Sc3Ti5N8 (space group R-3m) by r2SCAN → rigidity modulus 193 GPa, E 466 GPa
orthorhombic Y2SbS (space group Pnma) by r2SCAN → rigidity modulus 46 GPa, E 115 GPa